With DFT (r2SCAN), we obtain for Cu2Ga in P63/mmc (spin polarisation off) a volume per atom of 12.6 A^3/atom.
With r2SCAN+rVV10, we obtain for Zr2AlSb2 in P-4c2 a volume per atom of 24.1 A^3/atom.
Calculations on BaMg2O3 in Immm with DFT (r2SCAN) yield a magnetization M of 0.00 Bohr magnetons per atom.
With r2SCAN+rVV10, we obtain for Bi4Se5 in P-3m1 a volume per atom of 29.5 A^3/atom.